Simulation summary

With TASK, we obtain for an O vacancy in the interfacial region of orthorhombic Hf0.5Zr0.5O2(100) on amorphous Al2O3 (interface 2 + 5.8 Å into o-Hf0.5Zr0.5O2, 2 hafnium + 1 zirconium neighbours) (remark: one site in one model; shallow levels aren't counted) a thermodynamically stable charge state at EF = E_VBM of orthorhombic Hf0.5Zr0.5O2 of 2 e and a stable charge state with the Fermi level at the CBM of orthorhombic Hf0.5Zr0.5O2 of 0.00 e.